First-principles data

| Formula | Functional | Remark | E_form using solid Ru and CH4, H2O and H2 gases as references [eV] |
|---|---|---|---|
| Ru(cyclo[CCH2CH2CHCHCH2CH2CH])(CO)3 adsorbed on Ru(0001) | rev-vdW-DF2 | this method missed its lab check; a ligand is bound by another atom than usual | 10.03 |